| Formula | Case | Theory | Remark | Energy relative to the average O site (charge +1) [eV] |
|---|---|---|---|---|
| interstitial H in a non-crystalline In-Sn-Zn mixed oxide (In:Sn:Zn = 4:1:1 by moles of metal) | mean over O[3In+1Zn] environments | r2SCAN meta-GGA | a learned potential made the glass; not checked against measurements | -0.04 |